Calculated properties

Formula; Symmetry; Case; Functional; Remark; Result
CuGaOS; P21/c; point defect Co_i; r2SCAN, against HSE06's band edges; -; "position of the defect's donor level below E_CBM 0.25 eV; distance of the deepest charge transition level from the closer band edge 0.25 eV"
MgHg2CdS4; I-42m; interstitial Ga; a hydrogen-like model (on r2SCAN+rVV10's band mass); a hydrogen-like estimate; "position of the defect's donor level below E_CBM 0.01 eV; distance of the deepest charge transition level from the closer band edge 0.11 eV"
3C-SiC; -; point defect Pd_Si; r2SCAN, against HSE06's band edges; -; "position of the defect's donor level below E_CBM 0.99 eV; acceptor transition level relative to the valence band maximum 1.76 eV; distance of the deepest charge transition level from the closer band edge 0.99 eV; photon energy ħω_max at the maximum of the defect emission band 1.00 eV; classical capture barrier 1.04 eV"
AgZn3InS5; P1; point defect Mg_i; r2SCAN, against HSE06's band edges; -; "position of the defect's donor level below E_CBM 0.56 eV; distance of the deepest charge transition level from the closer band edge 0.56 eV"
Cu2CdSnSe3S; Cm; point defect Ni_i; r2SCAN, against HSE06's band edges; -; "position of the defect's donor level below E_CBM 0.18 eV; distance of the deepest charge transition level from the closer band edge 0.18 eV"
YZrO3; C2; point defect H_i; r2SCAN, against HSE06's band edges; -; "position of the defect's donor level below E_CBM 0.44 eV; distance of the deepest charge transition level from the closer band edge 0.44 eV; acceptor transition level relative to the valence band maximum 0.76 eV; defect formation energy of interstitial hydrogen in the +1 charge state for E_F at the top of the valence band -1.00 eV"
scheelite-type HfGeO4; -; substitutional vanadium on the hafnium site; r2SCAN, against HSE06's band edges; -; "position of the defect's donor level below E_CBM 4.42 eV; acceptor transition level relative to the valence band maximum 2.79 eV; distance of the deepest charge transition level from the closer band edge 2.79 eV; photon energy ħω_max at the maximum of the defect emission band 2.59 eV; classical capture barrier 1.99 eV"
MgBeSn2P4; I-4; Cu on Be's site; r2SCAN, against HSE06's band edges; -; "position of the defect's donor level below E_CBM 1.83 eV; acceptor transition level relative to the valence band maximum 0.57 eV; distance of the deepest charge transition level from the closer band edge 0.57 eV; photon energy ħω_max at the maximum of the defect emission band 1.19 eV; classical capture barrier 3.23 eV"
Mg2SnGeP4; I-4; point defect Cu_Sn; r2SCAN, against HSE06's band edges; -; "position of the defect's donor level below E_CBM 2.13 eV; acceptor transition level relative to the valence band maximum 0.70 eV; photon energy ħω_max at the maximum of the defect emission band 1.41 eV; classical capture barrier 3.10 eV"
MgHgSi2P4; I-4; point defect Li_i; a hydrogen-like model (on r2SCAN's band mass); a hydrogen-like estimate; "position of the defect's donor level below E_CBM 0.03 eV; distance of the deepest charge transition level from the closer band edge 0.03 eV"
Al2SiTe; I-42d; point defect I_i; r2SCAN, against HSE06's band edges; -; "position of the defect's donor level below E_CBM 0.46 eV; acceptor transition level relative to the valence band maximum 1.13 eV; distance of the deepest charge transition level from the closer band edge 0.46 eV"
AgHg2AlS4; I-42m; interstitial Cu; a hydrogen-like model (on r2SCAN's band mass); a hydrogen-like estimate; "position of the defect's donor level below E_CBM 0.01 eV; distance of the deepest charge transition level from the closer band edge 0.01 eV"
As4S5; P21/m; point defect Mg_i; r2SCAN+rVV10, against HSE06's band edges; -; "position of the defect's donor level below E_CBM 0.92 eV; distance of the deepest charge transition level from the closer band edge 0.99 eV"
beta-Ga2O3; C2/m; point defect F_i; r2SCAN, against HSE06's band edges; -; "position of the defect's donor level below E_CBM 2.38 eV; acceptor transition level relative to the valence band maximum 1.80 eV; distance of the deepest charge transition level from the closer band edge 1.80 eV"
Sr2GeO4; Pna21; point defect Ag_i; r2SCAN, against HSE06's band edges; -; "position of the defect's donor level below E_CBM 1.50 eV; acceptor transition level relative to the valence band maximum 3.97 eV; distance of the deepest charge transition level from the closer band edge 1.50 eV"
Ca3Al3SbSi2O14; P321; interstitial Ag; r2SCAN, against HSE06's band edges; -; "position of the defect's donor level below E_CBM 1.22 eV; acceptor transition level relative to the valence band maximum 4.77 eV; distance of the deepest charge transition level from the closer band edge 1.26 eV"
CdIn4As4Se; R3m; point defect Be_i; a hydrogen-like model (on r2SCAN+rVV10's band mass); a hydrogen-like estimate; "position of the defect's donor level below E_CBM 0.00 eV; distance of the deepest charge transition level from the closer band edge 0.02 eV"
Sr4Ti3O10; I4/mmm; interstitial P; r2SCAN, against HSE06's band edges; -; "position of the defect's donor level below E_CBM 0.38 eV; acceptor transition level relative to the valence band maximum 2.98 eV; distance of the deepest charge transition level from the closer band edge 0.38 eV"
BeSnAsP; Cc; point defect Ir_Sn; r2SCAN, against HSE06's band edges; -; "position of the defect's donor level below E_CBM 1.02 eV; acceptor transition level relative to the valence band maximum 0.94 eV; distance of the deepest charge transition level from the closer band edge 0.46 eV"
SrIn2O4; Pnma; Mo on In's site; r2SCAN, against HSE06's band edges; -; "position of the defect's donor level below E_CBM 0.21 eV; distance of the deepest charge transition level from the closer band edge 1.55 eV"
1T-TiS2; P-3m1; point defect C_i; a hydrogen-like model (on r2SCAN+rVV10's band mass); a hydrogen-like estimate; "position of the defect's donor level below E_CBM 0.00 eV; distance of the deepest charge transition level from the closer band edge 0.04 eV"
Si19Te8; R3c; substitutional vanadium on the tellurium site; r2SCAN, against HSE06's band edges; -; "position of the defect's donor level below E_CBM 0.35 eV; acceptor transition level relative to the valence band maximum 1.06 eV; distance of the deepest charge transition level from the closer band edge 0.64 eV"
α-Y2Si2O7; P-1; interstitial Mg; r2SCAN, against HSE06's band edges; -; "position of the defect's donor level below E_CBM 1.08 eV; distance of the deepest charge transition level from the closer band edge 1.08 eV"
Bi12SnO20; I23; point defect Pb_Bi; r2SCAN, against HSE06's band edges; -; "position of the defect's donor level below E_CBM 2.50 eV; distance of the deepest charge transition level from the closer band edge 1.01 eV; acceptor transition level relative to the valence band maximum 1.01 eV; classical capture barrier 0.98 eV; acceptor PL peak energy 1.80 eV"
orthorhombic Sc2Mo3O12; -; point defect Na_i; r2SCAN, against HSE06's band edges; -; "position of the defect's donor level below E_CBM 1.05 eV; distance of the deepest charge transition level from the closer band edge 1.05 eV"
corundum-type Mg4Nb2O9; -; point defect Ga_i; r2SCAN, against HSE06's band edges; -; "position of the defect's donor level below E_CBM 0.99 eV; acceptor transition level relative to the valence band maximum 4.42 eV; distance of the deepest charge transition level from the closer band edge 1.41 eV"
barium tetragermanate-type BaSi4O9; P321; point defect Cu_i; r2SCAN, against HSE06's band edges; -; "position of the defect's donor level below E_CBM 1.21 eV; acceptor transition level relative to the valence band maximum 5.24 eV; distance of the deepest charge transition level from the closer band edge 1.42 eV"
Hg4BeSe5; I-4; point defect Al_i; a hydrogen-like model (on r2SCAN+rVV10's band mass); a hydrogen-like estimate; "position of the defect's donor level below E_CBM 0.00 eV; distance of the deepest charge transition level from the closer band edge 0.02 eV"
PbZrO4; P2/c; point defect H_i; r2SCAN+rVV10, against HSE06's band edges; -; "position of the defect's donor level below E_CBM 0.41 eV; acceptor transition level relative to the valence band maximum 2.98 eV; distance of the deepest charge transition level from the closer band edge 0.41 eV; defect formation energy of interstitial hydrogen in the +1 charge state for E_F at the top of the valence band -2.49 eV"
Cu2InAlSeS3; P1; Bi on S's site; r2SCAN, against HSE06's band edges; -; "position of the defect's donor level below E_CBM 1.15 eV; acceptor transition level relative to the valence band maximum 1.50 eV; distance of the deepest charge transition level from the closer band edge 0.72 eV"
Ca2SnO4; Pbam; Ti on Sn's site; r2SCAN, against HSE06's band edges; -; "position of the defect's donor level below E_CBM 3.65 eV; acceptor transition level relative to the valence band maximum 4.42 eV; distance of the deepest charge transition level from the closer band edge 0.85 eV"
SiN2; Pa-3; O on N's site; r2SCAN, against HSE06's band edges; -; "position of the defect's donor level below E_CBM 5.02 eV; depth of the deepest energy level introduced by oxygen 2.59 eV; acceptor transition level relative to the valence band maximum 2.59 eV"